Computed values

* tetragonal Ca4MgAg5 (space group P4/mmm, no. 123), Sr-for-Ca substitution (8-fold site), 1-in-16 replacement: DFT-PBEsol energy of substitution 0.2 eV